First-principles data

r2SCAN-D4/SMD//B3LYP-D4 with no outer waters gives the aqueous conversion of [Mg(HO2)(H2O)5]⁺ (octahedral, singlet, ligand bound by 1 O, protonated at O) to [Mg(HO2)(H2O)4]⁺ (trigonal bipyramidal, singlet, ligand bound by 1 O, protonated at O) (balanced by liquid water; ligand, in any protonation state: peroxide) (remark: not checked against measurements) a standard free energy change ΔG° at 25 °C of 9.9 kJ/mol.
DFT (r2SCAN) predicts that an ordered alloy with scandium at a site fraction x = 1/6 on the aluminum sublattice of AlN (aluminium nitride) (P63mc) (wurtzite phase, neutral Al5ScN6 cell with P31m symmetry, under uniaxial tensile stress in the [0001] direction) has a stored elastic energy at 15% elongation of 197.6 meV per atom, a stored elastic energy at 16% elongation of 220.3 meV per atom and a stored elastic energy at 17.5% elongation of 257.3 meV per atom.
r2SCAN-D4//ωB97X-D3(BJ) gives dissociative electron attachment to gas-phase ZrI producing Zr⁻ and I (remark: not checked against measurements; includes a large, rough spin-orbit shift; a ground state's spin is unsure; an atom's spin-orbit lowering may be too small) a 0 K thermochemical limit for the reaction of 2.99 eV.
DFT (r2SCAN) predicts that C at a vacancy trap on the Ni sublattice of Ni2Al3 (P-3m1) (carbon with 4 Al in its first coordination shell) (remark: not checked against measurements) has a vacancy trapping energy of interstitial carbon neglecting zero-point energy (positive when trapping is favorable) of 1.11 eV and an interstitial C–vacancy binding energy including zero-point energy (positive = attractive) of 1.15 eV.
a collision-limit estimate on PBE0-D3(BJ) predicts that the gas-phase reaction [AlH2(NH2)]2 → 2 AlH2(NH2) (remark: not checked against measurements) has a log10 k∞ (s⁻¹), upper bound, 200 °C of -7.4, a log10 k∞ (s⁻¹), upper bound, 300 °C of -2.7 and a log10 k∞ (s⁻¹), upper bound, 400 °C of 0.5.
binary-encounter-Bethe (BEB) theory on Hartree-Fock orbitals with an ωB97M-V threshold gives gaseous GeH(OMe) (name: hydrido(methoxo)germanium) (remark: not checked against measurements) a Maxwellian electron-impact ionization rate coefficient at Te = 2 eV of 3.1e-16 m³/s, a Maxwellian electron-impact ionization rate coefficient at Te = 3 eV of 2.2e-15 m³/s, a Maxwellian electron-impact ionization rate coefficient at Te = 5 eV of 1.3e-14 m³/s and a Maxwellian electron-impact ionization rate coefficient at Te = 10 eV of 6.1e-14 m³/s.
ωB97X-D3(BJ) predicts that the reactant complex for the gas-phase reaction of MoCl5 with SiH3OSiOSiH3 to form Mo(SiCl(OSiH3)2)Cl4 (doublet; second reactant: a molecular model of a twofold Si, which is a silylene; surface modeled: silica) has a d(Mo–Cl) for the bond broken by the reaction of 2.40 Å, a Mayer bond order (MBO) of the Mo–Cl bond cleaved during the reaction of 0.83, a r_Mo–Si (bond formed during the reaction) of 3.28 Å, a Mayer bond index of the Mo-Si bond that the reaction creates of 0.04, a r_Si–Cl (bond formed during the reaction) of 2.60 Å and a Mayer bond index of the Si-Cl bond that the reaction creates of 0.39.
r2SCAN-D4//ωB97X-D3(BJ) gives the gas-phase DEA reaction IrClBr3 + e⁻ → IrClBr2⁻ + Br (remark: not checked against measurements; a ground state's spin is unsure) a 0 K thermochemical limit for the reaction of -1.09 eV.
HSE06 ΔSCF on r2SCAN+rVV10 geometries gives an N atom (bonded to 2 C and Hf, and to Hf of the surface; one of 2 alike) of intact adsorbed Hf(NEtMe)4 on HfO2(-111) (monoclinic, clean surface) (surface concentration Γ = 0.76 nm⁻²) (remark: its lab check passed, but had no case like this) an EB(N 1s) (adsorbate-free surface E_vac = 0, calibrated to one experimental line) of 402.78 eV.
PBEsol + non-self-consistent spin-orbit coupling on rescaled r2SCAN geometries predicts that a substrate-free layer, 0.59 nm thick, parallel to the (001) plane of NbAs (niobium monoarsenide) (I41md) (4 atomic layers thick, inequivalent surfaces, Nb-terminated top covered by an ordered hydrogen overlayer at 8.3 atoms nm⁻², T = 300 K, current ∥ the less conductive in-plane ⟨100⟩ axis) (remark: not checked against measurements; functionals differ widely on its moments) has a ballistic conductance normalised to width of 3.11 G₀/nm, a ballistic conductance per unit cross-sectional area of 0.413 ×10¹⁵ S/m², a ballistic conductance per area normalized to the bulk value of 8.89 and a conductivity ratio σ/σ_bulk assuming equal, constant relaxation times of 4.46.
DFT (r2SCAN) predicts that an In atom (with a share of the trapped electrons; neighbours O at 2.16, 2.26, 2.28, 2.34 and 2.65 Å; nearest metal Ga at 2.59 Å; 4.85 Å from the defect) at interstitial H (charge -1; as a hydroxyl; nearest metals Zn at 2.3 Å, Ga at 2.5 Å, Ga at 2.5 Å, Zn at 2.6 Å and Zn at 2.8 Å) in amorphous In-Ga-Zn oxide (In:Ga:Zn = 2:1:2) (remark: not checked against measurements; a learned potential made the glass; metals trap two of the electrons, and in HSE06 such forms are almost never as stable as charge +1; without the cell's charged background, about 0.2 eV higher per unit of positive charge; with the core hole its sign may differ) has an In 1s binding energy shift in the initial-state approximation, relative to the In mean in the pristine film of 0.37 eV and an In 1s binding energy shift in the initial-state approximation, relative to the same atom without the defect of -0.14 eV.
LC-ωPBE-D3(BJ)/SMD//B3LYP-D4 gives the aqueous cleavage of the Sb-O bond of Sb(OH)2-OSb(OH)2 (a cluster model of the native oxide of a III-V compound of Sb) by acid hydrolysis with H3O⁺ (3 added explicit waters, c(etchant) = 1 mol/L, along the associative path) (remark: this method missed its lab check; no saddle was found, so a constrained structure stands in for it; in ωB97M-V/SMD it lies below a neighboring minimum, so is no barrier from that side; probably too high, as the hydronium must stay beside the bond) a Gibbs free energy change at 25 °C on going from the separated reactants to transition state 4 (breaking of the Sb-O bond) of 23.4 kJ/mol.
r2SCAN ΔSCF on r2SCAN+rVV10 geometries predicts that a C atom (bonded to H, 2 C and Ru, and to 2 Ru of the surface) of intact adsorbed (benzene)(1,3-cyclohexadiene)ruthenium on clean (0001) surface of ruthenium (surface concentration Γ = 0.99 nm⁻²) (remark: not checked against measurements; partly dissociated, with a bond stretched by over 18%; at best metastable, as a reacted form is lower) has a core-level C 1s binding-energy shift (relative to C bonded to H, 2 C and Ru in gaseous Ru(C6H6)(chd), 1.42, 1.43 and 2.13 Å from its heavy neighbours, after adding the adsorbate-free surface's work function) of 0.00 eV, an initial-state part of the C 1s shift (relative to C bonded to H, 2 C and Ru in gaseous Ru(C6H6)(chd), 1.42, 1.43 and 2.13 Å from its heavy neighbours, after adding the adsorbate-free surface's work function) of 2.70 eV and a final-state (screening) part of the C 1s shift (relative to C bonded to H, 2 C and Ru in gaseous Ru(C6H6)(chd), 1.42, 1.43 and 2.13 Å from its heavy neighbours, after adding the adsorbate-free surface's work function) of -2.70 eV.
rev-vdW-DF2 gives the reaction Ti(N(CH3)2)2Cl2* → Ti(CH3NCH2)(N(CH3)2)Cl2* + H* on Si-terminated C54-TiSi2(111) (remark: the barrier may be too low, as DFT didn't follow the whole path) a TS C···H distance (bond cleavage) of 1.52 Å, a transition-state imaginary-mode wavenumber with immobile slab atoms, sign dropped of 1012 cm^-1, a Bader charge on the adsorbate in the transition state (net) of -1.31 e and a ΔE_ZPE‡ for the forward reaction of -0.18 eV.
r2SCAN+rVV10 gives MeSO3H adsorbed on bare W(110) (coverage 0.88 per nm², reacted: split into CH3SO2 (on W) and OH (on W), 1 S-O bond opened) (remark: this method missed its lab check; other products may be lower) a reaction energy for chemisorption from the gas, with reaction at the surface (negative = exothermic) of -4.48 eV.
r2SCAN + T-matrix and Boltzmann transport predicts that Rh on C's site in 4H-SiC (P63mc) (4H polytype, quasi-cubic (k) C site, charge +1, no free-carrier scattering, averaged over directions) (remark: this method missed its lab check on dopants that give free carriers; the defect's scattering is probably a little low) has a κL at 300 K with 1 × 10¹⁷ defects/cm³ of 423 W/(m K), a κ_lat(300 K) at a defect concentration of 1×10¹⁸ cm⁻³ of 394 W/(m K), a lattice thermal conductivity κl (300 K, 1e19 defects/cm³) of 293 W/(m K) and a lattice thermal conductivity at 300 K for a defect concentration of 1 × 10²⁰ cm⁻³ of 130 W/(m K).